| Compound | Space group | System | Method | Remark | Highest stable charge [e] | Lowest stable charge [e] |
|---|---|---|---|---|---|---|
| Mg<sub>3</sub>CdTe<sub>4</sub> | P-43m | As substituting for Mg (AsMg), alloy with ordered site occupancies | HSE | a charge may not be stable; a further charge may be stable | 1 | -2 |